Simulation summary

| Compound | Space group | System | Functional | Remark | Result |
|---|---|---|---|---|---|
| trigonal TaZr2Ba3O9 | P-3m1 | Hf_Zr center, site fraction 1/4 | r²SCAN+SOC | - | substitution energy -0.1 eV |
| orthorhombic Co2YLa(010) surface | Amm2 | 8.0 Å thick layer | r2SCAN | - | density of states within about 0.2 eV of the Fermi level 0.841 states/eV per atom |
| tetragonal InZn3Ag4Sr2 | P-4m2 | neutral V_Zn center (4-fold site), 30-site supercell, all Δμ = 0 relative to the elemental phases | rev-vdW-DF2 | doubtful: it includes the strain energy of another functional's geometry | formation energy 0.8 eV |
| tetragonal Ir2Zr2La(100) surface | I4/mmm | 9.0 Å thick layer | HSE06 | - | calculated band gap 0.0 eV |